DFT results

[SevenNet-0 (machine-learned potential)] Ru₂Co₂Ni₃ (No. 65) (remark: without LO-TO splitting): top zone-centre optical mode = 289 cm⁻¹
[r2SCAN] ZnSiO₃ (zinc metasilicate) (No. 72), -2% axial strain in the [001] direction (remark: without LO-TO splitting): top zone-centre optical mode = 1160 cm⁻¹
[PBEsol] YS2 (C2/m) (remark: without LO-TO splitting): top zone-centre optical mode = 501 cm⁻¹
[PBEsol] ZrTa₂Fe₃ (No. 123) (remark: without LO-TO splitting): top zone-centre optical mode = 226 cm⁻¹
[MACE-MPA-0 (machine-learned potential)] MoCo₃Si₄ (No. 146) (remark: without LO-TO splitting): top zone-centre optical mode = 407 cm⁻¹
[GAM] FeNiAl₂ (No. 123) (remark: without LO-TO splitting): top zone-centre optical mode = 379 cm⁻¹
[r2SCAN+D3(BJ)] C14H10N2 (P21/c) (remark: without LO-TO splitting): top zone-centre optical mode = 3574 cm⁻¹
[PET-MAD-S 1.6 (machine-learned potential)] MgCl₂ (magnesium chloride), two-dimensional structure, under an in-plane biaxial strain of -0.5% (remark: without LO-TO splitting): top zone-centre optical mode = 394 cm⁻¹
[EAM (force field)] Fe3CoPt4Ni4 (Pmm2) (remark: without LO-TO splitting): top zone-centre optical mode = 270 cm⁻¹
[PBEsol] Hf₃TiBi₂As₂ (No. 156) (remark: without LO-TO splitting): top zone-centre optical mode = 282 cm⁻¹
[MACE-MPA-0 (machine-learned potential)] V2Rh2GaAl (P-6m2) (remark: without LO-TO splitting): top zone-centre optical mode = 304 cm⁻¹
[PET-MAD-S 1.6 (machine-learned potential)] Na₂Al₂SeS₃ (No. 5) (remark: without LO-TO splitting): top zone-centre optical mode = 449 cm⁻¹
[MACE-MPA-0 (machine-learned potential)] Na2TaNbO6 (Imm2) (remark: without LO-TO splitting): top zone-centre optical mode = 927 cm⁻¹
[rev-vdW-DF2] BiInOS2 (P4/nmm) (remark: without LO-TO splitting): top zone-centre optical mode = 464 cm⁻¹
[PET-OMat-S (machine-learned potential)] Ru₂CoNiAl₄ (No. 99) (remark: without LO-TO splitting): top zone-centre optical mode = 369 cm⁻¹
[rVV10] MgCo4In3 (P4/mmm) (remark: without LO-TO splitting): top zone-centre optical mode = 281 cm⁻¹
[PET-OMat-S (machine-learned potential)] CrCo₂Zn₃ (No. 65) (remark: without LO-TO splitting): top zone-centre optical mode = 263 cm⁻¹
[PBEsol] VCu3 (P63/mmc) (remark: not the ground state; without LO-TO splitting): top zone-centre optical mode = 276 cm⁻¹
[PET-MAD-S 1.6 (machine-learned potential)] FrKLuAgCl6 (F-43m) (remark: without LO-TO splitting): top zone-centre optical mode = 294 cm⁻¹
[LDA] RbCuGeF₆ (No. 149) (remark: without LO-TO splitting): top zone-centre optical mode = 577 cm⁻¹
[SevenNet-0 (machine-learned potential)] TaW₄Cr₄ (No. 139) (remark: without LO-TO splitting): top zone-centre optical mode = 233 cm⁻¹
[r2SCAN] BaTeBr₆ (No. 12) (remark: without LO-TO splitting): top zone-centre optical mode = 183 cm⁻¹
[PBEsol] Ni₂PdCuSn₄ (No. 164) (remark: without LO-TO splitting): top zone-centre optical mode = 250 cm⁻¹
[PET-OMat-S (machine-learned potential)] Ta₂CrOs (No. 123) (remark: without LO-TO splitting): top zone-centre optical mode = 272 cm⁻¹